First-principles data

The reaction O-H* + GaMe3 → O-GaMe2* + CH4 (GaMe3 = trimethylgallium) at a full inhibitor layer of aniline (bound by aniline + OH* → C6H6N* + H2O; 4.2 per nm²) on amorphous HfO2 with 6.7 OH/nm² (1.19 nm² cell, gas at 10 Pa) was studied in transition-state theory on r2SCAN+rVV10 (remark: not checked against measurements; one patch of a glass that a learned potential made; with estimated vibrations), where its log10(net TOF / s⁻¹) at 150 °C, without competing reactions equals -12.6, its log10(net TOF / s⁻¹) at 250 °C, without competing reactions equals -10.9 and its log10(net TOF / s⁻¹) at 350 °C, without competing reactions equals -9.8. The reaction Ru(cymene)(chd) → Ru(cymene)* + chd* (Ru(cymene)(chd) = (1,3-cyclohexadiene)(p-cymene)ruthenium) at a full inhibitor layer of aniline (bound by aniline → C6H6N* + ½ H2; 4.5 per nm²), less one molecule per cell, on clean TiN (100) facet (1.78 nm² cell) was studied in rev-vdW-DF2//r2SCAN+rVV10 (remark: not checked against measurements; a structure isn't fully relaxed; from a constrained structure, not a true saddle; the inhibitors move aside, over an unknown barrier), where its ΔE‡ relative to the separated reactants equals 4.97 eV. Within r2SCAN+rVV10, the reaction Ru(EtCp)2 → C14H17Ru* + H* (by C-H scission; Ru(EtCp)2 = bis(ethylcyclopentadienyl)ruthenium) at a full inhibitor layer of aniline (bound by aniline → C6H6N* + ½ H2; 3.3 per nm²) on clean (10-10) facet of Ru (0.92 nm² cell) (remark: not checked against measurements; r2SCAN+rVV10's magnetism here may be an artefact; the inhibitors move aside, over an unknown barrier) is found to have a ΔE‡ relative to the separated reactants of 1.32 eV, an ETS(inhibited) − ETS(uninhibited), each at its best site of 4.82 eV and an adsorbed-product state energy with respect to the isolated reactants of 0.95 eV. Within optB88-vdW//r2SCAN+rVV10, tricarbonyl(cycloheptatriene)molybdenum adsorbed on a full inhibitor layer of pyridine (bound by pyridine → C5H4N* + ½ H2; 4.7 per nm²), less one molecule per cell, on bare W(110) (1.48 nm² cell) (remark: not checked against measurements) is found to have a non-dissociative adsorption energy (negative if bound) of -1.00 eV. Bis(ethylcyclopentadienyl)ruthenium adsorbed on a full inhibitor layer of butanethiol (bound by BuSH → C4H9S* + H*; 0.7 per nm²) on SiO2 (amorphous, dried, strained exposed Si, 1.4 free OH/nm²) (1.45 nm² cell) was studied in r2SCAN+rVV10 (remark: not checked against measurements; one patch of a glass that a learned potential made; the slab has a lower form), where its non-dissociative adsorption energy (negative if bound) equals -0.98 eV. Bis(cyclopentadienyl)nickel adsorbed on a full inhibitor layer of aniline (bound by aniline → C6H6N* + ½ H2; 5.4 per nm²), less one molecule per cell, on bare Cu(111) (1.48 nm² cell, gas at 10 Pa) was studied in transition-state theory on r2SCAN+rVV10 (remark: not checked against measurements; with estimated vibrations), where its log10 of the equilibrium fractional coverage by the intact molecule at 250 °C, ignoring reactions equals -8.2.